Simulation summary

La₂Pt₄SnSi₃ (P4̄m2)
functional: r2SCAN meta-GGA
ρλ along the worst axis: 33.6 ×10⁻¹⁶ Ω m²